Calculated properties

crystal; space group; case; method; remark; result
initially bare amorphous HfO2, then modified (O replaced by 2 F: 7.5 per nm²); -; recoil ejection of HfF from the surface, kick along the outward normal to the group HfF as a whole, which has 6 Hf-F bonds to the surface and whose Hf lies 1.82 Å below the highest atom, 1.19 nm² cell at 0 K, one trajectory after a recoil of 8.571 eV; r2SCAN molecular dynamics; "may be off, as the trajectory didn't conserve energy well; a learned potential made the glass"; "potential energy gain after 344.33 fs 5.82 eV; potential energy gain after 425.33 fs 6.53 eV"
Zr substituting for Ni at the Σ5 (310)[001] symmetric tilt grain boundary in CsCl-type NiAl; -; one Zr atom per 0.52 nm² of boundary, pulled along its normal at 0 K with the lateral lattice held, 112-site bicrystal 5.7 Å across at its narrowest with boundaries 13 Å apart; DFT (PBEsol); not checked against measurements; relative change in theoretical tensile strength from the clean GB -12.2 %
HfZrO4; Pc; N at an interstitial site, M_tot = 0 μ_B at q = +5, M_tot = 1 μ_B at q = +4, metastable state at q = +5; hybrid DFT (HSE06); "one charge is never the lowest (negative U); an unsure charge correction; a lower structure may be missing"; "mass-weighted lattice relaxation ΔQ between the +5 and +4 charge states 3.37 amu^½ Å; peak atomic displacement for the +5/+4 charge-state pair 0.35 Å"
monoclinic HfO2 (P21/c) with compensating vacancies on 3.12% of the O sites and 12.5 cat.% Y successively filling adjacent cation planes perpendicular to the b axis of the polar phase; -; Hf28Y4O62 periodic cell, no epitaxial constraint, relaxed lattice; hybrid DFT (HSE06); not checked against measurements; calculated E_g (counting any defect levels) 5.2 eV
NbSi2; P6_222; Li-on-Nb substitution, element-rich limits at μ_i = μ_i(pure element) or where a vacancy formation energy reaches zero, other compounds neglected; RPBE on r2SCAN geometries; not checked against measurements; "defect formation energy of dissolved Li, Nb-rich chemical potentials, bulk Li reference 2.41 eV; defect formation energy of dissolved Li, Si-rich chemical potentials, bulk Li reference 0.83 eV"
In_W in a-Ni55W45; -; avg. over sites; RPBE on r2SCAN geometries; "the same calculation in r2SCAN missed its lab check; a learned potential made the glass; some hops end in hardly any well; only 1 site gave a value; sites were chosen for an easy hop of the host's atom"; vacancy-hop activation energy relative to W self-diffusion (migration barrier difference minus binding energy) -1.39 eV
the reaction HCOOH* → HCO* + OH* on Ru(10-15) precovered with 2.4 Me-amd per nm²; -; 1.69 nm² cell, Me-amd: N,N'-dimethylacetamidinate; RPBE//rev-vdW-DF2; "not checked against measurements; an adsorbed state may be short-lived"; Δ_rE for separately adsorbed species 0.05 eV
reaction Si3H8* → SiH3SiH2* + SiH3* on Si-terminated tetragonal WSi2(112) precovered with 8.0 Cl per nm²; -; surface cell area 1.24 nm²; harmonic transition-state theory on r2SCAN+rVV10//rev-vdW-DF2; "the same calculation in rev-vdW-DF2 missed its lab check on clean surfaces' barriers; the layer has a lower arrangement that the search missed; the surface itself rearranges; counts from the reactant's rearranged layer; the top may be too high, as its layer is in a higher form than the reactant's; may include a further rebuilding of the surface"; log10 of the reactive sticking probability at 300 °C, assuming no blocking by the layer -20.8